crystal & symmetry & case & functional & computed smallest direct gap [eV] & lab value \\
\hline
ScGe₂TaO₆ & Fm3̄m & - & vdW-DF-C09 & 1.596 & - \\
ordered Ga₀.₅Al₀.₅Sb & Cm & +6.75% shear strain between [100] and [010] & rSCAN & 0.651 & - \\
Sc₂In₂GaN₅ & Cm & - & HSEsol & 3.083 & - \\
AuLiI₂ & R3m & - & HSE06 & 1.669 & - \\
ordered In₀.₄Al₀.₆As & R3m & -4.5% biaxial strain in the (0001) plane, other dimensions held & PBEsol & 0.888 & - \\
LiCaHSiO4 & P21 & - & PBE0@PBE & 7.816 & - \\
LaCuOS & P4/nmm & - & PBE0 & 3.581 & optical gap = 3.14 eV (tetragonal, direct) \\
Cs₂YAgF₆ & Fm3̄m & +3% biaxial strain in the (110) plane & HSE06@PBE & 5.540 & - \\